formula & system & theory & remark & σ_peak (O K-edge absorption, 1st of 2 peaks) [Mb] & O K-edge XANES peak height (absolute cross section, 2nd of 2 peaks) [Mb] \\
\hline
low-density amorphous InGaZnO4 (5.53 g/cm³) & O atom (neighbours Zn at 1.96 Å (which has 4 O), In at 2.08 Å (4 O), In at 2.13 Å (5 O), In at 2.46 Å (5 O); 2.51 Å from the defect) at an O vacancy (charge +2; the missing O was bonded to 1 In, 1 Ga and 1 Zn; nearest metals Ga at 2.0 Å, Zn at 2.1 Å, In at 2.3 Å, Ga at 2.6 Å and Ga at 3.3 Å), 1 eV broadening, energy scale calibrated to ZnO's measured peak & r2SCAN with a full core hole & not checked against measurements; a learned potential made the glass; includes a lasting rearrangement of the glass & 0.93 & 0.40 \\